Simulation summary

When Ir(C2H4)2Cp adsorbed on Ir(111) precovered with 1.9 (Cp) per nm² (1.61 nm² cell) is calculated with rev-vdW-DF2 (remark: the layer has a lower arrangement that the search missed), the longest Ir-C bond length in the adsorbate is 2.30 Å and the longest C-C bond length in the adsorbate is 1.44 Å.